DFT results

A (10-10) film of Sr2NiCu (about 7 Å thick (on the ordered crystal's own axes), with Ag for the outermost Cu) was studied in GGA-PBEsol, where its electron work function equals 2.90 eV.
Within DFT-LDA, a sheet of Ge2Te3 (P-31m) (4 layers) is found to have an electron work function of 5.20 eV.
Within GGA-PBEsol, the (100) facet of Y2RhSn (P21/m, no. 11) (11.6 Å film) is found to have an electron work function of 3.84 eV.
Within rVV10, a two-dimensional crystal of NbWS3Se (P21/m, no. 11) (1 layer) (remark: doubtful) is found to have an electron work function of 5.98 eV.
Within GGA-PBEsol, the (100) facet of SrAg4 (I4/mmm, no. 139) (8.6 Å film) is found to have an electron work function of 3.44 eV.
The (110) facet of WRhPt (Imm2, no. 44) (8.9 Å film) was studied in HSE, where its electron work function equals 5.14 eV.
Within GGA-PBEsol, the (11-20) surface of U2SbN2 (P-3m1) (5.7 Å film) is found to have an electron work function of 3.33 eV.
Within vdW-DF2, the (001) facet of Ti3Ni (Cmcm, no. 63) (4.1 Å film) is found to have an electron work function of 4.15 eV.
Within r2SCAN+SOC, the (010) facet of CuGe2As3 (Imm2, no. 44) (11.8 Å film) is found to have an electron work function of 4.72 eV.
Within DFT-LDA, a film with its surfaces parallel to the (010) planes of Bi2InSbTe6 (about 10 Å thick (on the ordered crystal's own axes)) is found to have an electron work function of 4.45 eV.
Within r²SCAN, a film with its surfaces parallel to the (100) planes of Mn3Ga2Al2 (about 8 Å thick (on the ordered crystal's own axes)) (remark: doubtful) is found to have an electron work function of 4.60 eV.
The (001) facet of FeSb2 (Pnnm, no. 58) (7.8 Å film) was studied in GGA-PBEsol (remark: doubtful), where its electron work function equals 4.36 eV.
The (100) facet of Mg2ScZn (I4/mmm, no. 139) (11.3 Å film) was studied in r²SCAN, where its electron work function equals 3.67 eV.
Within GGA-PBEsol, the (10-10) surface of Hg2NbF6 (P-31m) (13.0 Å film) is found to have an electron work function of 6.50 eV.
The (001) facet of Mg2GaAl2 (P2/m, no. 10) (13.8 Å film) was studied in GGA-PBEsol, where its electron work function equals 4.19 eV.
The (001) facet of MnGaSn (I4/mmm, no. 139) (6.1 Å film) was studied in HSE (remark: doubtful), where its electron work function equals 4.74 eV.
Within r2SCAN+rVV10, a two-dimensional crystal of NiSe (P-3m1, no. 164) (4 layers) is found to have an electron work function of 4.84 eV.
A two-dimensional crystal of Ta2Te3 (C2/m, no. 12) (2 layers) was studied in rVV10, where its electron work function equals 4.74 eV.
Within r²SCAN, the (10-11) facet of HfCo2P2 (P-3m1, no. 164) (13.9 Å film) is found to have an electron work function of 4.36 eV.
The (001) facet of CoSb2-type IrN2 (4.6 Å film) was studied in GGA-PBEsol, where its electron work function equals 4.50 eV.
Within r2SCAN+SOC, the (11-20) facet of Y2InP (R-3m, no. 166) (5.8 Å film) is found to have an electron work function of 3.17 eV.
The (11-20) surface of BaAuGe (P-6m2) (4.4 Å film) was studied in GGA-PBEsol, where its electron work function equals 3.35 eV.
The (100) facet of Ta3Pd (Cmmm, no. 65) (3.4 Å film) was studied in HSE, where its electron work function equals 4.33 eV.
The (110) facet of Hf2Ti3CN4 (I4mm, no. 107) (6.5 Å film) was studied in rMS-RPBEl, where its electron work function equals 2.36 eV.
The (10-11) facet of RuRh (P-3m1, no. 164) (9.0 Å film) was studied in HISS, where its electron work function equals 4.59 eV.
The (11-20) surface of Hf6AlN (R-3) (12.4 Å film) was studied in GGA-PBEsol, where its electron work function equals 3.70 eV.
The (001) facet of SrNiGe2 (Cmcm, no. 63) (4.2 Å film) was studied in GGA-PBEsol, where its electron work function equals 3.36 eV.
Within HSE12s, the (110) facet of TiRh5Ga4 (P4/mmm, no. 123) (6.2 Å film) is found to have an electron work function of 4.65 eV.
The (11-20) facet of V2CGe (R3m, no. 160) (8.8 Å film) was studied in HSE, where its electron work function equals 3.97 eV.
Within HSE, the (001) facet of Nb2WMo8 (C2/m, no. 12) (13.6 Å film) is found to have an electron work function of 3.56 eV.
Within HSE, the (10-11) facet of Nb3N2 (R-3c, no. 167) (4.3 Å film) is found to have an electron work function of 3.15 eV.
The (10-11) facet of Ir (R-3m, no. 166) (11.7 Å film) was studied in SG4, where its electron work function equals 5.41 eV. In the lab, Ir (fcc (A1), Fm-3m) shows a work function of 5.4 eV.